DFT results

DFT (r2SCAN) predicts that interstitial N2 in low-density a-InGaZnO4 (4.75 g/cm³) (charge 0, as an N2 molecule, with N bonded to no metal, and N bonded to Zn at 2.37 Å) (remark: a learned potential made the glass) has a N–N bond length of 1.092 Å, a maximum harmonic wavenumber ν̃_max of the defect atoms, host held fixed of 2421 cm-1 and a Bader charge averaged over those N atoms of 0.00 e.
DFT (r2SCAN) predicts that a N2 molecule at an interstitial site in amorphous InGaZnO with an In:Ga:Zn ratio of 2:1:3 (charge 0, as an N2 molecule, with N bonded to no metal, and N bonded to no metal) (remark: a learned potential made the glass) has a N–N bond length of 1.094 Å, a maximum harmonic wavenumber ν̃_max of the defect atoms, host held fixed of 2392 cm-1 and a Bader charge averaged over those N atoms of -0.04 e.
DFT (r2SCAN) gives an interstitial N2 molecule in a-GaZnO with Ga:Zn = 1:5 (charge 0, as an N2 molecule, with N bonded to Zn at 2.44 Å, and N bonded to no metal) (remark: a learned potential made the glass) a N–N bond length of 1.096 Å, a maximum harmonic wavenumber ν̃_max of the defect atoms, host held fixed of 2362 cm-1 and a Bader charge averaged over those N atoms of -0.06 e.
DFT (r2SCAN) gives a N2 molecule at an interstitial site in amorphous InGaZnO with an In:Ga:Zn ratio of 5:1:3 (charge 0, as an N2 molecule, with N bonded to Zn at 2.24 Å, and N bonded to no metal) (remark: a learned potential made the glass) a N–N bond length of 1.100 Å, a maximum harmonic wavenumber ν̃_max of the defect atoms, host held fixed of 2317 cm-1 and a Bader charge averaged over those N atoms of -0.07 e.
DFT (r2SCAN) predicts that an interstitial N2 molecule in amorphous Ga-Zn oxide (Ga:Zn = 5:1) (charge 0, as an N2 molecule, with N bonded to no metal, and N bonded to Ga at 2.27 Å) (remark: a learned potential made the glass) has a N–N bond length of 1.092 Å, a maximum harmonic wavenumber ν̃_max of the defect atoms, host held fixed of 2405 cm-1 and a Bader charge averaged over those N atoms of -0.03 e.